Computed values

r²SCAN run on NbV2Mn3Al6 (Imm2, no. 44) finished: heat of formation = -0.20 eV atom⁻¹
BEEF-vdW run on ScRh2Ni (P4/mmm, no. 123) finished: heat of formation = -0.56 eV atom⁻¹
GGA-PBEsol run on KCa4Sb3 (P4/mmm) finished: heat of formation = -0.78 eV atom⁻¹
PET-OMat-S (machine-learned potential) run on TaGaAl2 (I4/mmm, no. 139) finished: heat of formation = -0.29 eV atom⁻¹
r²SCAN run on TiAgAl (Immm, no. 71) finished: heat of formation = -0.16 eV atom⁻¹
r²SCAN run on In2AlSb3 (P3m1, no. 156) finished: heat of formation = -0.23 eV atom⁻¹
r²SCAN run on La2PdCu (P4/mmm, no. 123) finished: heat of formation = -0.44 eV atom⁻¹
DFT-LDA run on LaGaOS2 (Pca21, no. 29) (remark: doubtful: it includes the strain energy of another functional's geometry) finished: heat of formation = -2.11 eV atom⁻¹
mBEEF run on BS (P-3m1) (remark: doubtful: it includes the strain energy of another functional's geometry) finished: heat of formation = -0.46 eV atom⁻¹
GGA-PBEsol run on Na3Nb2BiO9 (P-3m1, no. 164) finished: heat of formation = -2.04 eV atom⁻¹
MS1 run on NbRu4Al3 (Pmmm) finished: heat of formation = -0.72 eV atom⁻¹
mBEEF run on Pb2BO3Br (P321, no. 150) finished: heat of formation = -1.81 eV atom⁻¹
optB88-vdW run on AuGaSSe (R3m) (remark: doubtful: it includes the strain energy of another functional's geometry) finished: heat of formation = -0.13 eV atom⁻¹
DFT-LDA run on Mg2Cd2Zn2Te5Se (Pm) (remark: doubtful: it includes the strain energy of another functional's geometry) finished: heat of formation = -0.56 eV atom⁻¹
HSE run on Pd5Ge7 (I4mm) finished: heat of formation = -0.33 eV atom⁻¹
AM05 run on AlVO4 (Fd-3m) finished: heat of formation = -2.46 eV atom⁻¹
r²SCAN run on HgPb3Se4 (P-43m, no. 215) finished: heat of formation = -0.36 eV atom⁻¹
DFT-LDA run on ZrSi2C3 (Pmm2) (remark: doubtful: it includes the strain energy of another functional's geometry) finished: heat of formation = 0.00 eV atom⁻¹
rev-vdW-DF2 run on Mg4AuAg2 (R-3m, no. 166) (remark: doubtful: it includes the strain energy of another functional's geometry) finished: heat of formation = -0.30 eV atom⁻¹
HSE run on ScHfZnCd (P4mm, no. 99) (remark: doubtful: it includes the strain energy of another functional's geometry) finished: heat of formation = -0.20 eV atom⁻¹
SCAN run on LuAgF4 (P4/mmm) (remark: doubtful: it includes the strain energy of another functional's geometry) finished: heat of formation = -3.22 eV atom⁻¹
optB86b-vdW run on Ta2VN3 (Amm2) finished: heat of formation = -1.32 eV atom⁻¹
DFT-LDA run on AgH4MoNS4 (I-4, no. 82) (remark: doubtful: it includes the strain energy of another functional's geometry) finished: heat of formation = -0.49 eV atom⁻¹
r²SCAN run on Sc6BCSn2 (Fm-3m, no. 225) finished: heat of formation = -0.82 eV atom⁻¹
r2SCAN+SOC run on InGaS2 (P21/m) finished: heat of formation = -0.63 eV atom⁻¹
GGA-PBEsol run on MgPdAu6 (I4/mmm, no. 139) finished: heat of formation = -0.26 eV atom⁻¹
r²SCAN run on Cu2AlSi (Fm-3m, no. 225) finished: heat of formation = 0.17 eV atom⁻¹
PET-OMAD-S (machine-learned potential) run on TiSnS2Se2 (Imm2, no. 44) finished: heat of formation = -0.77 eV atom⁻¹
r²SCAN run on AgZr2Au3 (P4/mmm) finished: heat of formation = -0.41 eV atom⁻¹
PET-OMAD-S (machine-learned potential) run on TiRh2Pd (P4/mmm, no. 123) finished: heat of formation = -0.63 eV atom⁻¹
HSE run on ScCu5 (F-43m, no. 216) finished: heat of formation = -0.15 eV atom⁻¹
RPA@r2SCAN run on Nb2Mn (I4/mmm, no. 139) finished: heat of formation = -0.07 eV atom⁻¹